DFT results

1. (101) face of α-cristobalite SiO$_{2}$ carrying 4.9 OCH$_{3}$ per nm², etch step (*O)3Si(OCH3) + HCl(g) → (*O)3SiCl + CH3OH(g) (HCl replacing OCH3), in-plane cell area of 1.63 nm²: transition-state theory on HSE06-D3(BJ)//r²SCAN+rVV10 with a ωB97M-V cluster correction (remark: r2SCAN+rVV10 missed its lab check on barriers) log10 of the forward rate per vacant site (s⁻¹) from the gas at a reactant partial pressure of 1 Torr and 25 °C -17.1, log10 of the forward rate per vacant site (s⁻¹) from the gas at a reactant partial pressure of 1 Torr and 250 °C -8.9, log10 of the forward rate per vacant site (s⁻¹) from the gas at a reactant partial pressure of 1 Torr and 600 °C -4.4, log10 of the forward rate constant (s⁻¹) at 25 °C, starting from the adsorbed reactant -11.6, log10 of the forward rate constant (s⁻¹) at 250 °C, starting from the adsorbed reactant -1.6, log10 of the forward rate constant (s⁻¹) at 600 °C, starting from the adsorbed reactant 3.7
2. LaF$_{3}$(0001) facet, ligand transfer F* + TiBr4 → Br* + TiFBr3, which hands Br to a top La atom (originally bonded to 9 F), cell area 1.33 nm²: transition-state theory on rev-vdW-DF2//r²SCAN+rVV10 (remark: r2SCAN+rVV10 missed its lab check on barriers; a higher saddle may lie on the way; other bonds change too; the products lie above the transition state; the saddle may be that of another motion) base-10 logarithm of the forward rate per unoccupied site in s⁻¹, from the gas at 1 Torr, 350 °C 3.7, base-10 logarithm of the forward rate constant in s⁻¹ at 150 °C, with the adsorbed state as the initial state 7.8, base-10 logarithm of the forward rate constant in s⁻¹ at 250 °C, with the adsorbed state as the initial state 8.7, base-10 logarithm of the forward rate constant in s⁻¹ at 350 °C, with the adsorbed state as the initial state 9.3